Mo₁₇CoN₃₆ (R3m); DFT (r2SCAN); density 7.16 g/cm³; energy above competing phases 94 meV/atom; cohesive energy 5.38 eV/atom; states at Fermi level 0.10 per eV per atom
Cs₂PdBr₆O₁₈ (R3̄); DFT (r2SCAN); volume 17.2 Å³ per atom